First-principles data

## Al2 Ga3 N3 Sb2 [R3m]
rev-vdW-DF2 results
remark: doubtful
density of states within about 0.2 eV of the Fermi level: 0.205 states/eV per atom

## thorium ruthenium germanide (ThRu2Ge2) [I4/mmm]
PET-OMat-S (machine-learned potential) results
shear modulus (Hill average): 69.33 GPa
Young's modulus (Hill average): 180.9 GPa
elastic constant C11: 241.1 GPa
elastic constant C12: 140.0 GPa
elastic constant C13: 101.2 GPa
elastic constant C33: 229.0 GPa